Simulation summary

ωB97X-D3(BJ) run on gaseous LaOCl⁻, doublet, anion of: chlorooxolanthanum finished: zero-point energy = 0.071 eV
ωB97X-D3(BJ) run on gaseous MnCpF⁺, quintet, cation of: (cyclopentadienyl)fluoromanganese finished: zero-point energy = 2.316 eV